- Si vacancy near the interface of nitridated SiO2 with the polar faces of 4H-SiC, 6.4 Å into the 4H-SiC from interface 2, the C face, (000-1), of 4H-SiC against nitrided SiO2, at a site bonded to 4 C: hybrid DFT (HSE06) (remark: one site in one model; this method missed its lab check) ε(-1/-2) − E_VBM, 4H-SiC 2.36 eV, E_CBM − ε(-1/-2) in 4H-SiC 0.78 eV, Fermi level above the amorphous SiO2 VBM at which charge states -1 and -2 have equal formation energy 4.70 eV, E_c − E(-1/-2), amorphous SiO2 2.77 eV, ε(-2/-3) − E_VBM, 4H-SiC 2.71 eV, E_CBM − ε(-2/-3) in 4H-SiC 0.43 eV
- hexagonal La2O3 [P-3m1], Zn on La's site, charge 0, spin 1/2, about Cs symmetry, nucleus: La with 7 O at 2.34 to 2.80 Å, 2.8 Å from the atom with the most spin, mean of 2 alike: hybrid DFT (HSE06) (remark: a lower, rearranged state exists) N↑ − N↓ in the atom's Voronoi cell -0.005 electrons, p-projected spin magnetization within the atom's PAW sphere -0.001 electrons, N_d↑ − N_d↓ in the atom's PAW sphere -0.002 electrons
- O dangling bond (backed by one Si) with added H near the interface of amorphous SiO2 on monolayer MoS2, distance from interface 1 into the amorphous SiO2: 1.1 Å: HSE06+D3(BJ) (remark: one site in one model; includes a wider rearrangement of the stack; the defect moves or rebonds away from this site; a lower structure may be missing; this method missed its lab check) E_bind (free H atom reference, >0 = bound), E_F = E_VBM of single-layer MoS2 4.79 eV
- exchange reaction BH2CH3(g) + SiH4(g) → BH3(g) + SiH3CH3(g): PBE0-D3(BJ)//ωB97X-D3(BJ) (remark: not checked against measurements) singlet TS enthalpy relative to isolated reactants (T = 298 K) 52.4 kJ/mol
- wurtzite ZnO [P63mc], Ag on Zn's site next to a vacancy of O, charge +2, spin 1/2, about Cs symmetry, nucleus: Zn with 4 O at 1.96 to 1.98 Å, 3.52 Å from the atom with the most spin: hybrid DFT (HSE06) ⁶⁷Zn quadrupolar coupling constant C_Q 3.44 MHz, EFG asymmetry parameter η 0.14, N↑ − N↓ in the atom's Voronoi cell 0.005 electrons, net s-electron spin within the atom's projector augmented-wave sphere -0.001 electrons, p-projected spin magnetization within the atom's PAW sphere 0.001 electrons, N_d↑ − N_d↓ in the atom's PAW sphere 0.006 electrons
- In2O3 (amorphous), O atom (bonded to 4 In; to 3 In without the defect; 3.42 Å from the defect) at an O vacancy (charge +2; the missing O was bonded to 3 In; nearest metals In at 2.1 Å, In at 2.2 Å, In at 2.4 Å, In at 2.8 Å and In at 3.3 Å): DFT (r2SCAN) (remark: not checked against measurements; a learned potential made the glass; without the cell's charged background, about 0.2 eV higher per unit of positive charge; with the core hole its sign may differ) initial-state O 1s core-level binding energy shift relative to the O average in the defect-free film -0.09 eV, initial-state contribution to the O 1s binding energy shift, referenced to the same atom with no defect present 0.03 eV
- amorphous Ga-Zn oxide (Ga:Zn = 5:1), O atom (bonded to 3 Ga and 1 Zn; 2.79 Å from the defect) at an O vacancy holding one H (charge +1; as H on metal; the missing O was bonded to 3 Ga and 1 Zn; nearest metals Ga at 1.7 Å, Ga at 2.1 Å, Ga at 2.3 Å, Zn at 2.8 Å and Ga at 3.5 Å): LAK on r²SCAN geometries (remark: such values missed their lab check; a learned potential made the glass) C_Q (e²qQ/h) of ¹⁷O -2.40 MHz
- wurtzite gallium nitride, Li_Ga-Mn_Ga complex, charge 0, spin 1, about Cs symmetry, nucleus: Ga with 4 N at 1.87 to 2.04 Å, 3.21 Å from the atom with the most spin, mean of 2 alike: PBEsol on HSE06 geometries (remark: the isotropic part lacks core polarization) gallium-69 contact hyperfine constant 23.7 MHz, dipolar hyperfine coupling T(⁶⁹Ga) (A∥ = A_iso + 2T) 2.18 MHz
- surface-fluorinated α-Al2O3(0001), 10.2 F nm⁻², ligand transfer F* + SiCl3(CH3) → Cl* + SiFCl2(CH3), which hands Cl to a top Al atom (originally bonded to 2 O and 2 F), 1.37 nm² surface cell: r²SCAN+rVV10 (remark: this method missed its lab check on barriers; a more strongly bound state lies off this path; the barrier may be largely the molecule's release from another site; the starting site has a lower form) overall energy barrier, desorption included (largest energy rise from any state to any later state) 0.59 eV
- amorphous In-Ga-Zn oxide (In:Ga:Zn = 1:1:2), O atom (bonded to 1 In and 2 Ga; 2.93 Å from the defect) at an O vacancy (charge +2; the missing O was bonded to 1 Ga and 3 Zn; nearest metals Zn at 2.2 Å, Zn at 2.3 Å, Zn at 2.3 Å, Ga at 2.7 Å and Zn at 3.2 Å): DFT (r2SCAN) (remark: not checked against measurements; a learned potential made the glass; without the cell's charged background, about 0.2 eV higher per unit of positive charge; with the core hole its sign may differ) initial-state O 1s core-level binding energy shift relative to the O average in the defect-free film 0.78 eV, initial-state contribution to the O 1s binding energy shift, referenced to the same atom with no defect present 0.53 eV
- interstitial O near the interface of amorphous Al2O3 on amorphous InGa3Zn2O8, 5.8 Å into the amorphous InGa3Zn2O8 from interface 1, bonded to 1 O at charge +2, bonded to 1 Ga + 2 In + 1 Zn at charge -2: hybrid DFT (HSE06) (remark: one site in one model) spin-only total magnetic moment of the supercell, charge state +2 2 μB, nearest-neighbor distance of the O atom, to O, charge state +2 1.198 Å, IAO atomic charge of O for the defect in charge state +2 0.08 e, peak single-atom spin from Hirshfeld population analysis, on O, in the +2 charge state 0.99 μB
- clean Pd(111), ordered monolayer of the phosphonic acid C18H39O3P (R-PO(OH)2 → RPO3H* + ½ H2, R = octadecyl), molecules packed at 5.09 per nm², 1 to a cell: rev-vdW-DF2 (remark: this kind of calculation missed its lab check; r2SCAN+rVV10's magnetism here may be an artefact; such changes were mostly too negative) ΔΦ -1.66 eV
- F-decorated V_O near the interface of SiO2 on Si0.75Ge0.25(001) strained to match Si, distance from interface 1 into the amorphous SiO2: 0.4 Å: DFT (r2SCAN) (remark: one site in one model; not checked against measurements) F binding energy (positive if bound) relative to interstitial F 5.3 Å into amorphous SiO2, Fermi level at the VBM of Si0.75Ge0.25 1.31 eV
- tin-doped o-HfO2 (Pbcn), dopant content 6.25% of cation sites, film constrained in plane to the (001) net of the polar phase, biaxially strained by -2%, own lowest-energy orientation, alloy modeled by one Hf30Sn2O64 SQS: r²SCAN+rVV10 (remark: not checked against measurements) minimum pseudocubic lattice parameter 4.915 Å, intermediate edge length of the pseudocubic cell 5.130 Å, maximum pseudocubic lattice parameter 5.721 Å
- β-Si3N4 (0001) covered by 6.0 F and 6.0 NH per square nanometre, Cl atom (bonded to Al; accepting an H bond from N) of intact adsorbed AlMe2Cl, adsorbate coverage of 0.67 per nm²: r²SCAN+rVV10 bond distance R(Cl–Al) 2.17 Å, accepted H-bond length (H···acceptor, N donor) 2.59 Å, vertical offset Δz from the highest non-H atom of the pre-adsorption surface 1.4 Å
- TS3 structure on the Hf–O cleavage pathway of Hf(OH)3-OHf(OH)3 (a molecular model of HfO2) reacting with HF in water, no further explicit waters, etchant at 1 mol/L, a path on which the metal first binds the new group; at this point: Hf-O breaks: ωB97M-V/SMD//B3LYP-D4 WBI of the Hf–O bond to the leaving group 0.04, net atomic charge of the hafnium centre from intrinsic atomic orbitals 1.89 e, leaving-oxygen IAO charge -0.84 e
- reaction Ta(NH3)(Cp)* → Ta(Cp)* + NH3* on N-terminated ε-TaN(10-11): harmonic transition-state theory on RPBE//rev-vdW-DF2 (remark: the barrier may be far too high, as the path may not begin at the reactant's lowest pose) log10(k_f/s⁻¹) at 200 °C 11.9, log10(k_f/s⁻¹) at 300 °C 12.4, log10(k_f/s⁻¹) at 400 °C 12.8, log10 of the reverse rate constant in s⁻¹ at 300 °C, per site at unit coverages 0.6
- Ti(NMe2)4 adsorbed on a free monolayer of WS2, undissociated, 0.72 molecules/nm²: rev-vdW-DF2//r²SCAN+rVV10 (remark: not checked against measurements) E_ads (negative for stable adsorption) -0.65 eV
- rutile TiO2 [P42/mnm], Ga on Ti's site, net spin 2 μB at charge +1 and 1 μB at charge 0: HISS (remark: depends on the cell's size) ΔQ in the one-dimensional configuration coordinate diagram (+1/0) 3.05 amu^½ Å, ΔR_max between charge states +1 and 0 0.23 Å
- the gas-phase protolysis SiH3N(CH3)2 + CH3SH → SiH2(N(CH3)2)(SCH3) + H2: CCSD(T)//ωB97X-D3(BJ) enthalpy change of the reaction at 298 K -57.5 kJ/mol
- cleavage of hydrogen from surface-bound CH2NH2, with CH2NH and H both staying adsorbed, on Mo5Si3(110) terminated by silicon: RPBE//rev-vdW-DF2 (remark: not checked against measurements) reaction energy E_rxn, non-interacting separate adsorbates -0.54 eV
- isolated Zr adatom at a close-packed step edge of Mo(110): r²SCAN+rVV10 (remark: the slab's magnetism may be an artefact) nearest-neighbor Mo distance at the step foot 2.70 Å, AIM atomic charge at the step's foot 0.91 e, absolute Hirshfeld spin moment at the foot of the step 0.01 μB
- polar Pca2₁ Hf0.5Zr0.5O2 containing Zn on 3.12% of cation sites together with compensating O-site vacancies on 1.56% of O sites, (111) film with ε_xx = ε_yy = -2% in the film plane, one Zr16Hf15ZnO63 SQS supercell, homogeneous reversal via space group Pbcm, O atoms traversing the cation planes: DFT (PBEsol) (remark: the same calculation in r2SCAN+rVV10 missed its lab check; real films switch at far lower fields) intrinsic E_c from the steepest slope of the path (forward) 15.3 MV/cm, intrinsic coercive field from the maximum slope of the switching path, backward 15.6 MV/cm
- Si(CH3)3(OCH(CH2N(CH3)2)(CH3)) adsorbed on Cu(111): detailed balance with unit sticking on r²SCAN+rVV10//rev-vdW-DF2 (remark: the same calculation in rev-vdW-DF2 missed its lab check on binding energies) log10 of the desorption rate constant in s⁻¹ at 200 °C 6.0, log10 of the desorption rate constant in s⁻¹ at 300 °C 8.2, log10 of the desorption rate constant in s⁻¹ at 400 °C 9.6